First-principles data

aqueous [Ce(CH3O3S)(H2O)8]²⁺, tricapped trigonal prismatic, doublet, ligand bound by 1 sulfuryl O; ligand, in any protonation state: methanesulfonate by ωB97M-V/SMD//B3LYP-D4 with no outer waters -> bond order (Wiberg) between Ce and the ligand sulfuryl O 0.33, lowest Ce–OH2 Wiberg bond index 0.28, largest Ce–water Wiberg bond order 0.30